Task: estimate the HISS result for a pair made of an aluminum atom occupying a silicon lattice site and a silicon-on-carbon antisite defect in 4H-SiC (P6$_3$mc) (on the quasi-cubic site of C and the quasi-cubic site of Si, net spin 1 μB at charge 0 and 0 μB at charge -1) (remark: the pair isn't bound at some charges).
Answer: mass-weighted displacement ΔQ between charge states 0 and -1 1.03 amu^½ Å and maximum atomic displacement between charge states 0 and -1 0.14 angstrom

Task: estimate the r2SCAN+rVV10 result for nitrogen-deficient layered hexagonal AlN (no buckling allowed) with Mg at a cation fraction of 12.5% compensated by vacancies at 4.17% of the nitrogen positions (stress-free, Al$_{42}$Mg$_6$N$_{46}$ SQS supercell, one configuration).
Answer: cell volume per cation 19.96 Å³ and axial ratio c/a 1.245

Task: estimate the harmonic transition-state theory on rev-vdW-DF2 result for the reaction HCHO* → CH2* + O* on Ir(100) (remark: this method missed its lab check on barriers).
Answer: decadic logarithm of the forward rate coefficient in s⁻¹ at 200 °C 4.6, decadic logarithm of the forward rate coefficient in s⁻¹ at 300 °C 6.2, decadic logarithm of the forward rate coefficient in s⁻¹ at 400 °C 7.3, log10 of the reverse rate constant in s⁻¹ at 300 °C, per site at unit coverages 4.1 and reactive sticking coefficient at 300 °C (log10) 0.0

Task: estimate the r2SCAN with semicore states result for an In atom (bonded to 5 O at 2.11 to 2.18 Å) in amorphous In-Ga oxide (In:Ga = 1:2) (defect-free, quenched sample 8) (remark: such values missed their lab check, which had only other elements; a learned potential made the glass).
Answer: ¹¹⁵In quadrupolar coupling constant C_Q 293 MHz